Simulation summary

When a free-standing (011) film of 8 cation layers cut from monoclinic (P21/c) HfO2 (with 1 HCl taken up on each face per 37 Å² cell) is calculated with one-shot HSE06 on r2SCAN+rVV10 orbitals and geometries (remark: not checked against measurements; sensitive to the arrangement of H; the k-mesh can miss a band edge), the electron affinity measured from the bulk E_C to the mean of the two surface vacuum levels is 2.96 eV.

We ran r2SCAN+rVV10 on a Pca2_1 ZrO₂ (010) slab in vacuum (6 cation layers) (polar axis along c, 2 O replaced by NH on each surface per 27 Å² cell) (remark: not checked against measurements; sensitive to the arrangement of H; the k-mesh can miss a band edge) and found that its electron affinity measured from the bulk E_C to the mean of the two surface vacuum levels is 1.81 eV.

We ran one-shot HSE06 on r2SCAN+rVV10 orbitals and geometries on a free-standing (111) slab of monoclinic (P21/c) Hf₀.₅Zr₀.₅O₂ with 5 cation layers (Hf and Zr planes interleaved one by one, +1.5% applied biaxial strain, both faces bare) (remark: not checked against measurements; the k-mesh can miss a band edge) and found that its electron affinity measured from the bulk E_C to the mean of the two surface vacuum levels is 2.52 eV.